Calculated properties

L12 NbRu₃, r2SCAN-optimized geometry by r2SCAN + Boltzmann transport with a constant mean free path (remark: not checked against measurements) => transverse orbital magnetoresistance Δρ/ρ at Bλ = 100 T nm (averaged over three axes) 0.96 %, transverse orbital magnetoresistance Δρ/ρ at Bλ = 1000 T nm (averaged over three axes) 21 %, orbital magnetoresistance with field parallel to current (average of three axes, B times mean free path = 100 T nm) 0.48 %, orbital magnetoresistance with field parallel to current (average of three axes, B times mean free path = 1000 T nm) 6.9 %
wurtzite GaN (space group P63mc), interstitial Ni, charge +1, spin 1/2, about Cs symmetry, nucleus: N with 1 Ni at 1.92 Å and 4 Ga at 1.93 to 2.10 Å, 1.92 Å from the atom with the most spin by r2SCAN on HSE06 geometries => e²Qq/h (¹⁴N) -0.62 MHz, spin-up minus spin-down electron count in the atom's Voronoi cell 0.082 electrons
cleavage of bromine from surface-bound SiHBr₃, with SiHBr₂ and Br both staying adsorbed, on Mo₃Si(110) terminated by silicon by r2SCAN+rVV10//rev-vdW-DF2 (remark: not checked against measurements) => ΔE_rxn (species adsorbed separately) -1.24 eV
Si–N bond cleavage in Si(OH)₃-NHSiF₃ (silicon nitride cluster model) via acid hydrolysis with aqueous H₃O⁺, microsolvated by 3 extra waters, 1 mol/L etchant, associative route by B3LYP-D4/C-PCM (remark: this method missed its lab check; probably too high, as the hydronium must stay beside the bond; ωB97M-V's Si-N barriers are far below those from measured etch rates) => ΔG(lower → upper point) at T = 25 °C using the barrier-determining pair from ωB97M-V 82.6 kJ/mol
gas-phase reaction GeOI⁻ → GeI + O⁻ by ωB97M-V//ωB97X-D3(BJ) (remark: not checked against measurements) => dissociation energy at 0 K 6.18 eV
gaseous BCl2(NMe2), name: dichloro(dimethylamino)borane by CCSD(T)//ωB97X-D3(BJ) => vertical ionization potential 9.73 eV
SiF₄* → SiF₃* + F* on Mo(321) precovered with 16.2 Si/nm², in-plane cell area 1.11 nm² by optB88-vdW//rev-vdW-DF2 (remark: the same calculation in rev-vdW-DF2 missed its lab check on clean surfaces' barriers; the surface itself rearranges) => reverse activation barrier from the separately adsorbed products 1.46 eV
amorphous Ga-Zn oxide (Ga:Zn = 1:5), O atom (bonded to 4 Zn; 2.75 Å from the defect) at interstitial H (charge -1; as H on metal; nearest metals Zn at 1.7 Å, Zn at 2.0 Å, Zn at 2.2 Å, Zn at 3.0 Å and Ga at 3.2 Å) by LAK on r2SCAN geometries (remark: such values missed their lab check; a learned potential made the glass; usually not the lowest form at this charge) => ¹⁷O quadrupolar coupling constant C_Q 1.83 MHz